First-principles data

an isolated system of one neutral molybdenum atom and one neutral mercury atom (lowest electronic state found, relative to the separated-atom limit) was studied in scalar-relativistic ωB97M-V (remark: not checked against measurements), where its energy relative to the separated atoms at R = 2.6 Å equals 0.092 eV and its energy relative to the separated atoms at R = 2.8 Å equals -0.141 eV.
interstitial In in amorphous Al₃O₃N (q = +3, midgap Fermi level, mean over the most stable site in each supercell) was studied in PBEsol on r2SCAN geometries (remark: not checked against measurements; a learned potential made the glass), where its dissolution energy relative to bulk In equals 1.85 eV and its solution energy referenced to the isolated In atom equals -0.88 eV.